We ran r2SCAN on MoW2N3 in Cm and found that its avg. NN distance at the Mo site (6 neighbors) is 2.216 Å.
When MoSn3S6Se2 in C2/m is calculated with r2SCAN, the avg. NN distance at the Mo site (6 neighbors) is 2.474 Å.
When NbWMoO9 in P3m1 is calculated with r2SCAN (remark: doubtful), the avg. NN distance at the Mo site (6 neighbors) is 1.926 Å.